Simulation summary

When HgZn3Se2Te2 (space group Pmm2) (-0.5% biaxial strain in the (001) plane) is calculated with DFT (PBEsol), the volume is 26.4 Å³/atom. We ran GFN1-xTB (tight binding) on PbSi5N8 (space group Pm, monoclinic) and found that its lowest optical-branch frequency at the BZ center (negative for an imaginary mode) is 70.28 cm-1. When the lead aluminum hafnium oxide PbAl2HfO6 (space group R32, rhombohedral) is calculated with DFT (PBE), the heat of formation is -2.47 eV/atom. When defect chalcopyrite CdGa2Se4 (space group I-4) (+2% biaxial strain in the (110) plane, other dimensions held) is calculated with DFT (r2SCAN), the mean NN distance is 2.469 angstrom, the minimum distance from Cd to its nearest neighbors is 2.676 angstrom and the largest Cd–ligand distance in the first coordination shell is 2.689 angstrom. When Pt2S3Se (space group P3m1) is calculated with PBE+D3(BJ), the volume is 17.9 Å³/atom. When MnP-type NiSi ([001] axis strained uniaxially by +2.4%) is calculated with DFT (r2SCAN), the DOS within ~0.2 eV of E_F is 0.284 states/eV per atom, the energy relative to the unstrained structure is 2.447 meV per atom and the tension-positive uniaxial stress is 3.007 GPa. We ran DFT (PBE) on MnCoCuPb (space group F-43m) and found that its DOS within ~0.2 eV of E_F is 0.888 states/eV per atom, its average Fermi velocity is 3.419 10⁵ m/s, its spin polarization P close to the Fermi level is -41.34 % and its max. atomic spin moment m_s is 3.447 μ_B. When the sodium manganese fluoride NaMnF4 (space group P21/c, monoclinic) (+3% (001) biaxial strain) is calculated with DFT (PBE), the net magnetization is 0.67 μB per atom. When PtPd2NiGe2 (space group P-4m2) is calculated with MACE-MPA-0 (machine-learned potential), the bulk modulus is 164 GPa. We ran LAK on SnZr2CGe2 (space group I-4m2, tetragonal) (-3% (001) biaxial strain) and found that its DOS within ~0.2 eV of E_F is 0.412 states/eV per atom and its average in-plane normal stress (+ tensile, − compressive) is -2.366 GPa. We ran SCAN on the tantalum vanadium phosphide TaVP2 (space group Imm2, orthorhombic) (remark: doubtful: it includes the strain energy of another functional's geometry) and found that its heat of formation is -0.87 eV/atom. When the platinum iridium germanide PtIrGe2 (space group Pmc21, orthorhombic) (+1.6% (001) biaxial strain) is calculated with DFT (PBEsol), the volume is 16.1 Å³/atom.